The (110) surface of Ta8Cr (space group I4/mmm) (13.8 Å film) was studied in GGA-PBEsol, where its surface energy per unit area equals 2.59 J/m².

Within GGA-PBEsol, Hf$_{2}$VCN$_{2}$ (space group P3m1) is found to have an electronic density of states near the Fermi level (within about 0.2 eV) of 0.379 states/eV per atom, a shear modulus (VRH average) of 178.0 GPa, an isotropic Young's modulus in the Voigt–Reuss–Hill (VRH) scheme of 437.4 GPa, a C$_{11}$ of 489.5 GPa, a C$_{12}$ of 130.2 GPa and a C$_{13}$ of 177.7 GPa.

Within r2SCAN+SOC, the (001) face of PtBiSb (space group P2$_{1}$3) (13.2 Å film) is found to have an electronic density of states near the Fermi level (within about 0.2 eV) of 0.311 states/eV per atom.

The (11-20) surface of Cs3GaF6 (space group R-3) (10.1 Å film) was studied in HSE (remark: doubtful: the cells may differ in a second way, such as a distortion that only some of them made, so their differences needn't come from the stated change), where its electron affinity equals 1.36 eV.